## In2GaAlS6 in P-6m2, at 2 GPa
PET-OMat-S+D3(BJ) (machine-learned potential) results
volume per atom: 20.3 Å³/atom

## ordered AlTa0.5Nb0.5O4 in Cm
HSE06@PBE results
theoretical direct band gap: 5.018 eV

## Fe3Ni in Pm-3m, on the lattice of Fe3Pt
PBE results
remark: doubtful
magnetic moment: 2.25 μB per atom

## Al2GaO6Sc in R3
SevenNet-l3i5 (machine-learned potential) results
minimum optical phonon frequency ω_min at the Γ point (imaginary modes negative): 194.3 cm-1